LiNb3O8 (Cmcm), Nb on Li's site / r²SCAN with HSE06 band edges (remark: further charges may be stable) / (+4/+3) thermodynamic transition level above the valence band edge: 2.95 eV / (+4/+3) thermodynamic transition level below the conduction band edge: 1.20 eV
β-RuP4 (P-1), P vacancy, site 2i at 0.27 0.43 0.45 / r²SCAN with HSE06 band edges (remark: further charges may be stable) / (0/−1) thermodynamic transition level above the valence band edge: 1.12 eV / (0/−1) thermodynamic transition level below the conduction band edge: 0.81 eV / (−1/−2) thermodynamic transition level above the valence band edge: 1.53 eV / (−1/−2) thermodynamic transition level below the conduction band edge: 0.40 eV / (−2/−3) thermodynamic transition level above the valence band edge: 1.77 eV / (−2/−3) thermodynamic transition level below the conduction band edge: 0.16 eV